Within GGA-PBE, ReMoO6 (Pmm2, orthorhombic) (-4.5% uniaxial strain along [010]) is found to have a calculated energy gap of 0.0 eV.
tantala (Ta2O5) (Cmmm, orthorhombic) (started as P2/m) was studied in r²SCAN, where its E − E(Cmmm) equals 0.00 meV atom⁻¹.
HfZr2GeO8 (Cm, monoclinic) was studied in GGA-PBEsol, where its formation enthalpy equals -3.1 eV atom⁻¹.
Ca2Si2S3Te3 (C2/m, monoclinic) was studied in DFT-LDA, where its minimum optical phonon frequency ω_min at the Γ point (imaginary modes negative) equals -96.51 1/cm.